Calculated properties

When a C atom (in CF; bonded to F, and to 2 Si and 2 Co of the surface) of reacted CF2 (split into CF (on Co and Si) and F (on Si)) on clean Si-Co-Si trilayer-terminated CoSi₂(111) (surface coverage 0.91 nm⁻²) is calculated with PBEsol ΔSCF on r2SCAN+rVV10 geometries (remark: not checked against measurements; other products may be lower), the core-level C 1s binding-energy shift (relative to C bonded to 2 F in gaseous CF2, after adding the adsorbate-free surface's work function) is -8.02 eV.